Calculated properties

formula  system  theory  remark  result
amorphous InGaZnO_x (In/Ga/Zn molar ratio 2/3/1)  O atom (bonded to 1 In and 2 Ga; to 1 In, 2 Ga and 1 Zn without the defect; 2.62 Å from the defect) at an O vacancy with one H 6.0 Å away (charge -1; as H on metal; the missing O was bonded to 1 In and 2 Ga; the metals nearest to the vacant site are In at 2.0 Å, Zn at 2.3 Å, Ga at 2.5 Å, Ga at 3.0 Å and In at 3.1 Å)  r²SCAN  not checked against measurements; a learned potential made the glass; it may ionize in a larger cell; metals trap two of the electrons, and in HSE06 such forms are almost never as stable as charge +1; without the cell's charged background, about 0.2 eV higher per unit of positive charge; with the core hole its sign may differ  O 1s binding energy shift in the initial-state approximation, relative to the O mean in the pristine film 0.39 eV; defect-induced initial-state shift in the O 1s binding energy of the same atom -0.62 eV
aqueous HF/acetic acid etch step that breaks the Ge-Si bond of the SiGe model cluster Ge(SiH3)(OH)2-SiH3  associative mechanism, 3 additional explicit waters, preformed etchant complex at 1 mol/L  PBE0-D3(BJ)/SMD//B3LYP-D4  this method missed its lab check  reactant-complex free energy at 25 °C, referenced to the free reactants 10.1 kJ mol⁻¹